Calculations on the gas-phase O-loss channel [WO₂S]⁺ → [WOS]⁺ + O with ωB97M-V//ωB97X-D3(BJ) (remark: not checked against measurements) yield a fragmentation energy at 0 K of 5.04 eV.

Calculations on the reaction Ru(acac)2(CO)2* → Ru(CH3C(O)CHC(CH2)O)(acac)(CO)2* + H* on Ru(0001) precovered with 13.2 Al per nm² (1.59 nm² cell, acac: acetylacetonate) with rev-vdW-DF2 (remark: the surface itself rearranges; the search may have missed a lower arrangement of the layer) yield a C-H bond length in the transition state (breaking bond) of 1.67 Å, a magnitude of the imaginary vibrational wavenumber at the saddle point, slab kept rigid of 752 cm-1 and a Q_ads^TS (Bader, net) of -4.71 e.

Calculations on the reaction O-H* + Ti(NMe2)4 → O-Ti(NMe2)3* + HNMe2 (Ti(NMe2)4 = tetrakis(dimethylamido)titanium) at a full inhibitor layer of acetic acid (bound by AcOH + OH* → C2H3O2* + H2O; 3.4 per nm²) on amorphous SiO2 with 4.1 OH per nm² (1.45 nm² cell, gas at 10 Pa) with transition-state theory on optB88-vdW//r²SCAN+rVV10 (remark: not checked against measurements; from a constrained structure, not a true saddle; one patch of a glass that a learned potential made; the slab has a lower form; with estimated vibrations) yield a base-10 logarithm of the unimolecular rate constant from the adsorbed state in s⁻¹ at 250 °C of 0.6.

Calculations on V_O in monoclinic HfO₂ [P2₁/c] (O site, CN = 4 (Hf), d_avg = 2.20 Å, M = 0 μB (q = 0), 1 μB (q = -1)) with DFT-HSE06 yield a configuration coordinate displacement ΔQ for the 0/-1 transition of 2.27 amu^½ Å and a largest single-atom relaxation between charge states 0 and -1 of 0.10 Å.